Relaxed structures from a DFT study of Na on C's site in C (Fd-3m)

They can include metastable forms, forms that only their symmetry keeps from distorting, and reference structures, such as a clean host or a free molecule. Many lattices were held, and may come from another functional. Learned potentials proposed many of the starting structures, and made any amorphous part.

A supercell with the defect (215 C and 1 Na atoms, charge -3), relaxed in r2SCAN:
216
Lattice="0 0 10.6793 0 -10.6793 0 10.6793 0 0" pbc="T T T"
C 4.205 -6.875 0.245
C 2.02 -4.69 0.238
C 0.442 -10.236 0.445
C 4.006 -10.237 0.444
C 7.573 -10.243 0.447
C 9.342 -8.458 0.445
C 7.567 -6.676 0.444
C 9.342 -4.894 0.443
C 7.567 -3.112 0.445
C 2.224 -1.332 0.443
C 5.788 -1.333 0.445
C 9.335 -1.326 0.447
C 2.23 -8.451 0.45
C 5.817 -8.486 0.454
C 0.449 -6.669 0.45
C 5.781 -4.9 0.45
C 0.412 -3.082 0.454
C 4 -3.119 0.45
C 6.694 -9.364 1.331
C 10.214 -9.365 1.338
C 3.115 -9.342 1.335
C 4.917 -7.586 1.3
C 8.454 -7.565 1.335
Na 3.111 -5.777 1.34
C 6.672 -5.784 1.335
C 10.237 -5.785 1.335
C 1.312 -3.982 1.299
C 8.454 -4.004 1.335
C 3.115 -2.227 1.335
C 6.695 -2.204 1.338
C 10.214 -2.204 1.331
C 1.335 -0.445 1.335
C 4.895 -0.445 1.335
C 8.454 -0.445 1.335
C 1.312 -7.588 1.37
C 4.918 -3.982 1.37
C 2.224 -10.237 2.226
C 5.788 -10.236 2.225
C 9.335 -10.244 2.223
C 0.412 -8.488 2.215
C 3.999 -8.451 2.22
C 7.566 -8.458 2.225
C 5.781 -6.669 2.22
C 9.342 -6.676 2.226
C 0.449 -4.901 2.218
C 7.567 -4.894 2.226
C 2.231 -3.119 2.218
C 5.818 -3.082 2.215
C 9.343 -3.112 2.224
C 0.442 -1.333 2.224
C 4.006 -1.332 2.226
C 7.574 -1.326 2.223
C 2.022 -6.88 2.428
C 4.211 -4.69 2.43
C 1.33 -9.357 3.12
C 4.89 -9.34 3.111
C 8.452 -9.346 3.116
C 3.08 -7.588 3.138
C 6.671 -7.56 3.111
C 10.222 -7.569 3.12
C 1.313 -5.82 3.137
C 8.454 -5.785 3.115
C 4.918 -5.75 3.138
C 3.15 -3.982 3.137
C 6.687 -4 3.12
C 10.239 -4.009 3.11
C 1.339 -2.229 3.11
C 4.899 -2.213 3.12
C 8.457 -2.223 3.116
C 3.115 -0.445 3.115
C 6.676 -0.443 3.116
C 10.233 -0.447 3.116
C 0.443 -10.239 4.006
C 4.005 -10.236 4.008
C 7.563 -10.233 4.005
C 2.235 -8.487 4.038
C 5.781 -8.451 4.001
C 9.34 -8.457 4.007
C 0.412 -6.666 4.037
C 4 -6.669 4.001
C 7.567 -6.675 4.008
C 2.231 -4.901 4.001
C 5.818 -4.905 4.038
C 9.343 -4.895 4.008
C 0.449 -3.119 4.001
C 3.995 -3.082 4.037
C 7.569 -3.113 4.007
C 2.226 -1.333 4.008
C 5.787 -1.331 4.007
C 9.346 -1.336 4.005
C 3.111 -9.365 4.916
C 6.673 -9.343 4.893
C 10.234 -9.345 4.895
C 1.33 -7.569 4.907
C 4.89 -7.56 4.891
C 8.452 -7.566 4.897
C 3.115 -5.785 4.892
C 6.695 -5.781 4.916
C 10.214 -5.789 4.915
C 1.339 -4.009 4.891
C 4.9 -4 4.907
C 8.457 -4.003 4.896
C 3.119 -2.204 4.915
C 6.675 -2.224 4.895
C 10.236 -2.227 4.893
C 1.334 -0.447 4.896
C 4.896 -0.443 4.896
C 8.454 -0.445 4.895
C 2.227 -10.244 5.794
C 5.785 -10.233 5.783
C 9.344 -10.235 5.785
C 0.443 -8.457 5.789
C 4.005 -8.458 5.787
C 7.563 -8.455 5.783
C 2.224 -6.676 5.787
C 5.788 -6.674 5.787
C 9.335 -6.673 5.794
C 0.442 -4.895 5.786
C 4.006 -4.894 5.787
C 7.574 -4.897 5.794
C 2.225 -3.112 5.786
C 5.787 -3.113 5.789
C 9.346 -3.115 5.783
C 0.445 -1.336 5.783
C 4.003 -1.326 5.794
C 7.565 -1.335 5.785
C 1.333 -9.346 6.677
C 4.896 -9.346 6.673
C 8.454 -9.344 6.675
C 3.115 -7.565 6.675
C 6.676 -7.566 6.673
C 10.233 -7.566 6.677
C 1.335 -5.785 6.675
C 4.895 -5.785 6.675
C 8.454 -5.785 6.675
C 3.115 -4.004 6.675
C 6.676 -4.003 6.677
C 10.233 -4.003 6.672
C 1.334 -2.223 6.672
C 4.896 -2.223 6.677
C 8.454 -2.225 6.675
C 3.115 -0.445 6.675
C 6.675 -0.445 6.675
C 10.234 -0.445 6.675
C 0.445 -10.233 7.566
C 4.003 -10.243 7.556
C 7.565 -10.235 7.564
C 2.225 -8.458 7.563
C 5.787 -8.456 7.56
C 9.346 -8.455 7.566
C 0.442 -6.675 7.563
C 4.006 -6.676 7.562
C 7.573 -6.673 7.556
C 2.224 -4.894 7.562
C 5.788 -4.895 7.563
C 9.335 -4.897 7.555
C 0.443 -3.113 7.56
C 4.005 -3.112 7.562
C 7.563 -3.115 7.566
C 2.227 -1.326 7.555
C 5.785 -1.336 7.566
C 9.344 -1.335 7.564
C 3.118 -9.364 8.435
C 4.899 -7.569 8.443
C 6.695 -5.788 8.435
C 10.214 -5.781 8.434
C 1.33 -4 8.442
C 3.111 -2.204 8.434
C 6.675 -9.345 8.454
C 10.236 -9.343 8.456
C 1.339 -7.56 8.458
C 8.456 -7.566 8.453
C 3.115 -5.784 8.457
C 4.89 -4.009 8.458
C 8.452 -4.003 8.453
C 6.673 -2.226 8.456
C 10.234 -2.224 8.454
C 1.333 -0.443 8.453
C 4.896 -0.447 8.453
C 8.454 -0.445 8.454
C 2.225 -10.236 9.341
C 5.787 -10.238 9.342
C 9.346 -10.233 9.344
C 0.448 -8.451 9.348
C 3.996 -8.486 9.313
C 7.569 -8.456 9.342
C 2.23 -6.669 9.348
C 5.817 -6.666 9.312
C 9.342 -6.675 9.341
C 0.412 -4.905 9.311
C 3.999 -4.9 9.348
C 7.566 -4.895 9.341
C 2.235 -3.082 9.311
C 5.781 -3.118 9.348
C 9.34 -3.113 9.342
C 0.443 -1.331 9.342
C 4.005 -1.333 9.341
C 7.563 -1.336 9.344
C 4.899 -9.356 10.23
C 1.339 -9.341 10.239
C 8.456 -9.346 10.233
C 3.15 -7.586 10.213
C 6.686 -7.569 10.23
C 10.238 -7.56 10.239
C 4.917 -5.819 10.213
C 8.454 -5.785 10.234
C 1.312 -5.75 10.211
C 3.08 -3.981 10.211
C 6.671 -4.009 10.239
C 10.222 -4 10.229
C 1.33 -2.212 10.229
C 4.89 -2.229 10.239
C 8.452 -2.223 10.233
C 3.115 -0.445 10.234
C 6.676 -0.446 10.233
C 10.233 -0.443 10.233
